| Crystal | Space group | Theory | Result |
|---|---|---|---|
| VCrIrPt | Pmmm | r²SCAN with spin–orbit coupling | m_orb(Ir) for M ∥ b 0.023 μB |
| VFeCo | I4mm | r²SCAN with spin–orbit coupling | Fe orbital moment for magnetization along the c axis 0.048 μB; local orbital moment on Fe for spin quantisation along the a axis 0.049 μB |
| YFe₄Sb₂ | P4₂/mnm | r²SCAN with spin–orbit coupling | Y orbital moment for magnetization along the c axis -0.019 μB; Fe orbital moment for magnetization along the c axis 0.078 μB; local orbital moment on Y for spin quantisation along the a axis -0.019 μB; local orbital moment on Fe for spin quantisation along the a axis 0.082 μB |
| MnPt₂Zn | Pmmm | r²SCAN with spin–orbit coupling | Mn orbital moment for magnetization along the c axis 0.031 μB; m_orb(Mn) for M ∥ b 0.032 μB |
| CsMnIn2Br5 | I4/mcm | r²SCAN with spin–orbit coupling | Mn orbital moment for magnetization along the c axis 0.012 μB; local orbital moment on Mn for spin quantisation along the a axis 0.016 μB |
| NiPd6Ga2 | Fmmm | r²SCAN with spin–orbit coupling | Ni orbital moment for magnetization along the c axis 0.081 μB |
| RbFeS₂ | C2/c | r²SCAN with spin–orbit coupling | m_orb(Fe) for M ∥ b 0.032 μB; Fe orbital moment for magnetization along [1 0 0.64] 0.032 μB |
| LaMn₁₂C₆ | R3̄m | r²SCAN with spin–orbit coupling | La orbital moment for magnetization along the c axis 0.003 μB; local orbital moment on La for spin quantisation along the a axis -0.006 μB |
| MgCrSi2O6 | C2/c | r²SCAN with spin–orbit coupling | Cr orbital moment for magnetization along [1 0 −0.57] -0.031 μB |
| K₂MnH₅ | P4/mmm | r²SCAN with spin–orbit coupling | Mn orbital moment for magnetization along the c axis -0.006 μB; local orbital moment on Mn for spin quantisation along the a axis 0.008 μB |
| La₅Fe₂Au | I4/mcm | r²SCAN with spin–orbit coupling | Fe orbital moment for magnetization along the c axis 0.048 μB; local orbital moment on Fe for spin quantisation along the a axis 0.040 μB |
| La₂Mg₄FeCu | Amm2 | r²SCAN with spin–orbit coupling | Fe orbital moment for magnetization along the c axis 0.061 μB; local orbital moment on Fe for spin quantisation along the a axis 0.055 μB |
| TiCrPt₆ | P4/mmm | r²SCAN with spin–orbit coupling | Ti orbital moment for magnetization along the c axis -0.033 μB; local orbital moment on Ti for spin quantisation along the a axis -0.028 μB; local orbital moment on Cr for spin quantisation along the a axis 0.068 μB |
| ZrNiRhPt | Pmmm | r²SCAN with spin–orbit coupling | Ni orbital moment for magnetization along the c axis 0.010 μB; Rh orbital moment for magnetization along the c axis 0.015 μB |
| VFeNiPt | I4̄m2 | r²SCAN with spin–orbit coupling | local orbital moment on Ni for spin quantisation along the a axis 0.011 μB; local orbital moment on Pt for spin quantisation along the a axis 0.069 μB |
| MgMnSe₂ | R3m | r²SCAN with spin–orbit coupling | m_orb(Mn) for M ∥ b 0.013 μB; Mn orbital moment for magnetization along [1 0.50 0.46] 0.012 μB |
| Ni5Pd5Pt2 | C2/m | r²SCAN with spin–orbit coupling | Pt orbital moment for magnetization along [1 0 0.91] 0.140 μB; Pt orbital moment for magnetization along [−0.24 0 1] 0.138 μB |
| NbW₃Fe₈ | P3m1 | r²SCAN with spin–orbit coupling | Nb orbital moment for magnetization along the c axis 0.014 μB; local orbital moment on Nb for spin quantisation along the a axis -0.009 μB |
| Ca2MnPtO6 | C2/m | r²SCAN with spin–orbit coupling | Mn orbital moment for magnetization along [−0.18 1 0.67] 0.014 μB; Mn orbital moment for magnetization along [0.15 1 −0.91] 0.014 μB |
| FeIrGa | P6̄2m | r²SCAN with spin–orbit coupling | Ga orbital moment for magnetization along the c axis -0.006 μB; local orbital moment on Fe for spin quantisation along the a axis 0.089 μB; local orbital moment on Ga for spin quantisation along the a axis -0.005 μB |
| CrMnCo₂ | I4/mmm | r²SCAN with spin–orbit coupling | Cr orbital moment for magnetization along the c axis -0.011 μB; Mn orbital moment for magnetization along the c axis 0.012 μB; local orbital moment on Cr for spin quantisation along the a axis -0.004 μB; local orbital moment on Mn for spin quantisation along the a axis 0.014 μB |
| manganese aluminum | P4/nmm | r²SCAN with spin–orbit coupling | local orbital moment on Mn for spin quantisation along the a axis 0.012 μB; Mn orbital moment for magnetization along [0 −0.72 1] 0.011 μB |
| MgTi2CoIr2Al2 | P-4m2 | r²SCAN with spin–orbit coupling | Co orbital moment for magnetization along the c axis 0.035 μB; local orbital moment on Co for spin quantisation along the a axis 0.035 μB |
| Ti3Mn2Au | P4/mmm | r²SCAN with spin–orbit coupling | Mn orbital moment for magnetization along the c axis 0.009 μB; local orbital moment on Mn for spin quantisation along the a axis 0.012 μB |